Computed values

Ni3Pt(1 0 0) slab (space group I4/mmm, no. 139), t_film = 3.6 Å by HSE06 (remark: doubtful: it includes the strain energy of another functional's geometry) → surface energy 1.7 J/m²
Cd5S2SeTe2(0 1 0) slab (space group Cm, no. 8), t_film = 6.5 Å by LDA (remark: doubtful: it includes the strain energy of another functional's geometry) → surface energy 0.4 J/m²
GeNiV(0 0 1) slab (space group Pnma, no. 62), t_film = 3.5 Å by r2SCAN → surface energy 1.9 J/m²
Sc2Te3 (space group P21/m), (010) surface, 4.1 Å film by PBEsol → surface energy 0.5 J/m²
Mo3Ta4W2(10-10) slab (space group P-3m1, no. 164), t_film = 15.6 Å by EAM (force field) → surface energy 2.6 J/m²
AlCoCu2(0 1 0) slab (space group C2/m, no. 12), t_film = 5.4 Å by r²SCAN+rVV10 (remark: doubtful: it includes the strain energy of another functional's geometry) → surface energy 2.2 J/m²
FeNbO6Sr2(0 1 0) slab (space group P2_1/c, no. 14), t_film = 5.6 Å by r2SCAN (remark: not the ground state) → surface energy 1.0 J/m²
CoLa4Te2(1 0 0) slab (space group I4/mmm, no. 139), t_film = 12.1 Å by PET-OMat-S (machine-learned potential) → surface energy 0.4 J/m²
Fe3ScTi2(1 1 0) slab (space group P4/mmm, no. 123), t_film = 12.5 Å by r2SCAN (remark: doubtful) → surface energy 1.9 J/m²
PdNi5 (space group P-62m), (10-10) surface, 15.1 Å film by MEAM (force field) → surface energy 1.9 J/m²
MgHgTe2 (space group Pmn21), (100) surface, 6.9 Å film by PBEsol → surface energy 0.3 J/m²
NbW(0 1 0) slab (space group Cmmm, no. 65), t_film = 6.8 Å by rMS-RPBEl → surface energy 2.9 J/m²
Ga3In2PSb4(11-20) slab (space group R3m, no. 160), t_film = 6.5 Å by HSE12s+SOC (remark: doubtful: it includes the strain energy of another functional's geometry) → surface energy 0.5 J/m²
Fr2Se3(1 1 0) slab (space group Cmc2_1, no. 36), t_film = 13.0 Å by PBEsol → surface energy 0.1 J/m²
InPd3(3 1 1) slab (space group Pm-3m, no. 221), t_film = 4.8 Å by PET-OMat-S (machine-learned potential) → surface energy 1.3 J/m²
Pd3Ti2(0 1 0) slab (space group Cmcm, no. 63), t_film = 9.4 Å by HSE06 (remark: doubtful: it includes the strain energy of another functional's geometry) → surface energy 1.7 J/m²
Ga3In2NiY3(10-10) slab (space group P-62m, no. 189), t_film = 12.3 Å by r2SCAN → surface energy 1.0 J/m²
Pb2Sn2SeTe3 (space group C2/m), (100) surface, 14.5 Å film by HSE06 (remark: doubtful: it includes the strain energy of another functional's geometry) → surface energy 0.3 J/m²
Ca2Pd2In3 (space group C2/m), (001) surface, 13.6 Å film by HSE06 (remark: doubtful: it includes the strain energy of another functional's geometry) → surface energy 1.1 J/m²
GePdY2(0 1 0) slab (space group Amm2, no. 38), t_film = 7.7 Å by HSE12 (remark: doubtful: it includes the strain energy of another functional's geometry) → surface energy 1.4 J/m²
BiCuPtS3(0 0 1) slab (space group P2_12_12_1, no. 19), t_film = 18.7 Å by PBEsol → surface energy 0.4 J/m²
Mg3N2(11-20) slab (space group R-3c, no. 167), t_film = 10.8 Å by PBEsol → surface energy 1.6 J/m²
C2P2Ti3V(11-20) slab (space group P3m1, no. 156), t_film = 4.7 Å by WC (remark: doubtful: it includes the strain energy of another functional's geometry) → surface energy 2.7 J/m²
CsF2(0 0 1) slab (space group I4/mmm, no. 139), t_film = 7.1 Å by PBEsol → surface energy 0.3 J/m²